Simulation summary

trigonal Li₅Al₄ (101̄0) (P3̄m1), 11.5 Å thick film
functional: GGA-PBEsol
density of electronic states g(E) within roughly 0.2 eV on either side of the Fermi level: 0.294 states/eV per atom

Mo2CoS4 (C2/m), (110) surface, 9.2 Å film
functional: BLYP
density of electronic states g(E) within roughly 0.2 eV on either side of the Fermi level: 0.620 states/eV per atom